Computed values

## CsOsNO<sub>3</sub> [Pnma, orthorhombic], (010)-oriented surface, 3.6 Å film
HISS+SOC results
E<sub>vac</sub> − E<sub>CBM</sub>: 3.2 eV

## CaCdPH [P6<sub>3</sub>mc, hexagonal], (11-20)-oriented surface, 4.2 Å film
DFT (r2SCAN) results
E<sub>vac</sub> − E<sub>CBM</sub>: 2.5 eV

## CdSbO2F [P21/m], sheet, 2 layers
PBEsol+D3(BJ) results
E<sub>vac</sub> − E<sub>CBM</sub>: 4.2 eV

## MnS<sub>2</sub> (manganese disulfide), 2D slab
hybrid DFT (HSE06) results
E<sub>vac</sub> − E<sub>CBM</sub>: 4.9 eV

## HgZn2SSe2 [Imm2], (010) surface, 4.0 Å film
hybrid DFT (HSE06) results
E<sub>vac</sub> − E<sub>CBM</sub>: 3.5 eV

## ZrTiSnS<sub>6</sub> [R3, rhombohedral], 2D slab, 1 layer
DFT (LDA) results
remark: doubtful
E<sub>vac</sub> − E<sub>CBM</sub>: 6.3 eV

## Sr<sub>2</sub>SnO<sub>2</sub>S<sub>2</sub> [C2/m, monoclinic], (010)-oriented surface, 7.6 Å film
r2SCAN+D3(BJ) results
E<sub>vac</sub> − E<sub>CBM</sub>: 2.4 eV

## In2SiS2Se [P-1], sheet, 2 layers
r2SCAN+rVV10 results
E<sub>vac</sub> − E<sub>CBM</sub>: 3.0 eV

## ordered Sn<sub>0.4</sub>Ge<sub>0.6</sub>Se<sub>0.2</sub>Te<sub>0.8</sub> [R3m, rhombohedral], (11-20)-oriented surface, 4.3 Å film
DFT (r2SCAN) results
E<sub>vac</sub> − E<sub>CBM</sub>: 3.9 eV

## Cd2P3I [C2/c], (010) surface, 9.3 Å film
DFT (r2SCAN) results
E<sub>vac</sub> − E<sub>CBM</sub>: 4.2 eV

## ScTeI [P3m1, trigonal], 2D slab, 1 layer
HSE06+D3(BJ) results
remark: doubtful
E<sub>vac</sub> − E<sub>CBM</sub>: 3.3 eV

## BaGeAs<sub>2</sub> [I-42d, tetragonal], (110)-oriented surface, 10.5 Å film
DFT (LDA) results
E<sub>vac</sub> − E<sub>CBM</sub>: 3.3 eV

## Sb<sub>2</sub>STe<sub>2</sub> [P2/m, monoclinic], 2D slab, 2 layers
r2SCAN+D3(BJ) results
E<sub>vac</sub> − E<sub>CBM</sub>: 4.7 eV

## SrTiO<sub>3</sub> (strontium titanium oxide) [R-3, rhombohedral], (10-11)-oriented surface, 4.4 Å film
DFT (r2SCAN) results
E<sub>vac</sub> − E<sub>CBM</sub>: 1.0 eV
expt.: SrTiO3 (Pm-3m): electron affinity 3.9 eV

## K3F2Br [Immm], (100) surface, 12.8 Å film
r2SCAN+SOC results
E<sub>vac</sub> − E<sub>CBM</sub>: 0.9 eV

## Ga2Te5 [Cmc21], sheet, 2 layers
PBEsol+D3 results
remark: doubtful
E<sub>vac</sub> − E<sub>CBM</sub>: 3.9 eV

## InGa2As2Sb [Imm2], (100) surface, 8.4 Å film
HSE03 results
E<sub>vac</sub> − E<sub>CBM</sub>: 3.7 eV

## Rb<sub>2</sub>LiIrH<sub>6</sub> [P-3m1, trigonal], (11-20)-oriented surface, 11.8 Å film
revTPSS results
E<sub>vac</sub> − E<sub>CBM</sub>: 1.5 eV

## ordered PtS<sub>1.5</sub>Se<sub>0.5</sub> [P2<sub>1</sub>/m, monoclinic], 2D slab, 2 layers
r2SCAN+D3(BJ) results
E<sub>vac</sub> − E<sub>CBM</sub>: 4.7 eV

## USbAsO<sub>6</sub> [Cm, monoclinic], 2D slab, 2 layers
HSE06+D3(BJ) results
remark: doubtful
E<sub>vac</sub> − E<sub>CBM</sub>: 3.4 eV

## ordered W<sub>0.4</sub>Mo<sub>0.6</sub>S<sub>1.8</sub>Se<sub>0.2</sub> [Cm, monoclinic], 2D slab, 2 layers
HSE06+D3(BJ) results
remark: doubtful
E<sub>vac</sub> − E<sub>CBM</sub>: 3.9 eV

## HfGeO4 [I41/a], (101) surface, 13.2 Å film
DFT (LDA) results
E<sub>vac</sub> − E<sub>CBM</sub>: 3.1 eV

## Cs<sub>2</sub>CuBrCl<sub>6</sub> [I4/mmm, tetragonal], (100)-oriented surface, 11.2 Å film
DFT (r2SCAN) results
E<sub>vac</sub> − E<sub>CBM</sub>: 6.2 eV

## ThOI<sub>2</sub> [R3m, rhombohedral], 2D slab, 1 layer
HSE06+D3(BJ) results
E<sub>vac</sub> − E<sub>CBM</sub>: 3.9 eV

## BaBiS<sub>2</sub>F [P4/nmm, tetragonal], (100)-oriented surface, 10.3 Å film
DFT (LDA) results
E<sub>vac</sub> − E<sub>CBM</sub>: 4.5 eV

## ordered Mg<sub>0.2</sub>Zn<sub>0.8</sub>Se [I-4, tetragonal], (100)-oriented surface, 4.5 Å film
DFT (LDA) results
E<sub>vac</sub> − E<sub>CBM</sub>: 3.9 eV

## ScInAl2N4 [C2/m], (010) surface, 7.6 Å film
TM results
E<sub>vac</sub> − E<sub>CBM</sub>: 4.2 eV

## ordered CdS<sub>0.4</sub>Te<sub>0.6</sub> [Imm2, orthorhombic], (100)-oriented surface, 8.8 Å film
GAM results
E<sub>vac</sub> − E<sub>CBM</sub>: 3.9 eV

## CrS<sub>2</sub> (chromium disulfide) [R3m, rhombohedral], 2D slab, 2 layers
LAK results
E<sub>vac</sub> − E<sub>CBM</sub>: 5.1 eV

## Pb<sub>2</sub>CdSnSe<sub>4</sub> [R3m, rhombohedral], (11-20)-oriented surface, 10.5 Å film
SG4 results
E<sub>vac</sub> − E<sub>CBM</sub>: 4.0 eV

## ordered Cd<sub>0.2</sub>Zn<sub>0.8</sub>Se<sub>0.8</sub>Te<sub>0.2</sub> [Imm2, orthorhombic], (100)-oriented surface, 8.2 Å film
hybrid DFT (HSE06) results
E<sub>vac</sub> − E<sub>CBM</sub>: 3.6 eV

## BiSb<sub>3</sub>Se<sub>4</sub>Te<sub>2</sub> [Cm, monoclinic], 2D slab, 2 layers
DFT (LDA) results
remark: doubtful
E<sub>vac</sub> − E<sub>CBM</sub>: 5.0 eV